Simulation summary

AlLiMg4O10V4 [P21/m, #11], neutral vanadium vacancy (Vac_V), μ_V at the V-rich limit by r2SCAN+U -> defect formation energy 0.93 eV
AgHgMgS4Tl [I-4, #82], neutral silver vacancy (VAg), μ_Ag at the Ag-rich limit by r2SCAN -> defect formation energy 1.37 eV
HfLa2NiO6 [P21/c, #14], neutral oxygen vacancy (VO), μ_O at the O-rich limit by r2SCAN+U -> defect formation energy 6.44 eV
orthorhombic strontium stannate [Pnma, #62], neutral oxygen vacancy (VO), μ_O at the O-rich limit by r2SCAN -> defect formation energy 4.69 eV